{"compound": "O vacancy with added H near the interface of monoclinic HfO2(001) on amorphous SiO2", "system": "6.2 Å deep in a-SiO2, measured from interface 1", "method": "DFT-HSE06", "remark": "one site in one model", "net spin moment (charge state 0) [μB]": 1, "length of the H atom's shortest bond, to Si (charge state 0) [Å]": 1.449, "intrinsic atomic orbital (IAO) charge of the H atom (charge state 0) [e]": -0.18, "largest Hirshfeld spin of one atom, on Si (charge state 0) [μB]": 0.61}
{"compound": "H interstitial near the SiO2/4H-SiC(11-20) interface", "system": "depth 6.8 Å in 4H-SiC (interface 1), coordination 1C+1Si for q = +1, 4Si for q = -1", "method": "DFT-HSE06", "remark": "one site in one model; its depth differs with its charge", "net spin moment (charge state -1) [μB]": 0.00, "length of the H atom's shortest bond, to Si (charge state -1) [Å]": 1.783, "intrinsic atomic orbital (IAO) charge of the H atom (charge state -1) [e]": -0.31}
{"compound": "V_O near the GeO2/Ge(001) interface", "system": "0.4 Å from interface 1 in a-GeO2, coordinated by 2 Ge", "method": "DFT-HSE06", "remark": "one site in one model", "net spin moment (charge state +1) [μB]": 1, "shortest distance across the vacancy, Ge-Ge (charge state +1) [Å]": 4.68, "largest Hirshfeld spin of one atom, on Ge (charge state +1) [μB]": 0.47}